First-principles data

We ran PBEsol on r2SCAN+rVV10 geometries on perovskite SrZrO3 with 2 K on the Sr site and 1 O vacancy in 8 formula units (unstressed, most stable arrangement identified, Pm space group, pseudo-cubic notation with a ≤ b ≤ c) (remark: not checked against measurements) and found that its mean Born effective charge Z*_aa of Zr is 5.87 e, its average Born effective charge of Zr along the b axis is 5.95 e, its mean Zr Born charge Z* parallel to the c axis is 5.52 e, its mean Born effective charge Z*_aa of O is -2.78 e, its average Born effective charge of O along the b axis is -2.83 e and its mean O Born charge Z* parallel to the c axis is -2.68 e.